First-principles data

| compound | system | functional | remark | most stable charge state for EF at the valence band maximum of monoclinic HfO2 [e] | stable q for EF = CBM of monoclinic HfO2 [e] |
|---|---|---|---|---|---|
| hydrogen at an interstitial site near the junction of monoclinic-phase HfO2(001) and amorphous SiO2 | 0.2 Å into the amorphous SiO2 from interface 2, bonded to 1 O at charge +2, bonded to 1 Hf + 1 Si at charge -1 | HSE06 | one site in one model; shallow levels aren't counted | 1 | -1 |